First-principles data

When tetragonal Rb2PBr5 (I4mm, no. 107) is calculated with DFT (PBEsol), the formation energy is -1.19 eV per atom.
When tetragonal ordered RuGe0.4Si0.6 (P4/mmm, no. 123) is calculated with PET-OMAD-S (machine-learned potential), the formation energy is -0.55 eV per atom.
When monoclinic Na2ZnGeSeS3 (Cm, no. 8) is calculated with DFT-LDA (remark: doubtful: it includes the strain energy of another functional's geometry), the formation energy is -0.81 eV per atom.
We ran WC on rhombohedral AuInO2 (R-3m, no. 166) and found that its formation energy is -0.99 eV per atom.
We ran MS-PBEl on cubic Laves phase SrPd2 (Fd-3m) and found that its formation energy is -0.59 eV per atom.
When orthorhombic YMoN3 (Pmc21, no. 26) is calculated with r2SCAN+SOC, the formation energy is -1.09 eV per atom.
We ran PET-OMat-S (machine-learned potential) on monoclinic ZrPtGe (P21/m, no. 11) and found that its formation energy is -0.57 eV per atom.
We ran r2SCAN meta-GGA on trigonal Ni2CuAl3 (P-3m1, no. 164) and found that its formation energy is -0.55 eV per atom.
We ran HSE06 hybrid DFT on tetragonal Ti3WAu2 (P4/mmm, no. 123) (remark: doubtful: it includes the strain energy of another functional's geometry) and found that its formation energy is -0.30 eV per atom.
We ran rMS-RPBEl on BaHfAs2O8 (P-3) and found that its formation energy is -2.10 eV per atom.
When hexagonal GaSi5 (P-6m2, no. 187) is calculated with DFT-LDA (remark: doubtful: it includes the strain energy of another functional's geometry), the formation energy is 0.45 eV per atom.
When hexagonal ordered Cd0.5Zn0.5S (P63mc, no. 186) is calculated with PET-MAD-S 1.6 (machine-learned potential), the formation energy is -0.89 eV per atom.
We ran r2SCAN meta-GGA on triclinic Mo8CuAg (P-1, no. 2) and found that its formation energy is 0.33 eV per atom.
When hexagonal ZrAuAl (P63mc, no. 186) is calculated with HSE06 hybrid DFT, the formation energy is -0.71 eV per atom.
We ran r2SCAN meta-GGA on tetragonal La2RhCuC (P4/mmm, no. 123) and found that its formation energy is -0.35 eV per atom.
We ran DFT (PBEsol) on Ni4Ag4Ge (I4/mmm) and found that its formation energy is 0.18 eV per atom.
When cubic LiHfRhSn (F-43m, no. 216) is calculated with r2SCAN meta-GGA, the formation energy is -0.79 eV per atom.
When trigonal KCu3O2 (P-3m1, no. 164) is calculated with MACE-MPA-0 (machine-learned potential), the formation energy is -0.79 eV per atom.
When tetragonal TaRh2Al3 (P4mm, no. 99) is calculated with MS-B86bl (remark: doubtful: it includes the strain energy of another functional's geometry), the formation energy is -0.71 eV per atom.
When cubic MgYIr4 (F-43m, no. 216) is calculated with DFT-LDA (remark: doubtful: it includes the strain energy of another functional's geometry), the formation energy is -0.50 eV per atom.
When Li2BaBiP (I4mm) is calculated with DFT (PBEsol), the formation energy is -0.73 eV per atom.
We ran MACE-MPA-0+D3(BJ) (machine-learned potential) on triclinic As4O7 (P-1, no. 2) and found that its formation energy is -1.28 eV per atom.
When rhombohedral SrMgNBr (R-3m, no. 166) is calculated with DFT (PBEsol), the formation energy is -1.18 eV per atom.
We ran r2SCAN meta-GGA on tetragonal NaZn2AlS4 (I-42m, no. 121) and found that its formation energy is -1.17 eV per atom.
When monoclinic HfTaSe2Te2 (P2/m, no. 10) is calculated with HSE06+D3(BJ), the formation energy is -0.93 eV per atom.
We ran r2SCAN+rVV10+SOC on Y2TeS (R-3m) and found that its formation energy is -1.99 eV per atom.
We ran SCAN on cubic Ca6TiO8 (Fm-3m, no. 225) (remark: doubtful: it includes the strain energy of another functional's geometry) and found that its formation energy is -3.36 eV per atom.
When tetragonal YCuPb5 (P4/mmm, no. 123) is calculated with PET-OMat-S (machine-learned potential), the formation energy is -0.06 eV per atom.
When HfTi2B6 (P6/mmm) is calculated with MS2, the formation energy is -1.03 eV per atom.
When rhombohedral YInS2 (R3m, no. 160) is calculated with MACE-MPA-0 (machine-learned potential), the formation energy is -1.40 eV per atom.
We ran DFT-LDA on monoclinic Sc6N3S2O (C2/m, no. 12) (remark: doubtful: it includes the strain energy of another functional's geometry) and found that its formation energy is -2.38 eV per atom.
We ran BLYP on hexagonal CsBrF2 (P63/mmc, no. 194) (remark: doubtful: it relaxed to a cell whose proportions differ from the given one's by over 8%) and found that its formation energy is -2.02 eV per atom.